DFT results

Task: estimate the HSE06-D3(BJ)//r²SCAN+rVV10 with a CCSD(T) cluster correction result for the reaction GeH4(g) + Cl* → H* + GeH3Cl(g) (exchange with a surface group; the two bonds swap partners) at a surface Si atom on Cl-covered Si(111) (1.15 nm² cell) (remark: not checked against measurements).
Answer: reactant adsorption energy (negative if bound) -0.18 eV, reaction energy from separated reactants to separated products 0.25 eV, ΔE_rxn from the separated reactants to the adsorbed products, prior to desorption -0.05 eV and desorption energy of the gaseous product 0.30 eV

Q: What does ωB97M-V//r²SCAN+rVV10 give for the reaction O-Zr(NEtMe)3* + H2O → O-Zr(NEtMe)2(OH)* + HNEtMe (co-reactant's ligand exchange; following O-H* + Zr(NEtMe)4 → O-Zr(NEtMe)3* + HNEtMe; the grafted Zr is bonded to one O and one OH of the surface) on silanol-terminated SiO2(101) in the α-cristobalite structure, αOH = 4.9 OH/nm² (single silanols only) (1.63 nm² cell) (remark: not checked against measurements)?
A: The reactant adsorption energy (negative if bound) is -0.73 eV and the reaction energy from separated reactants to separated products is -0.62 eV.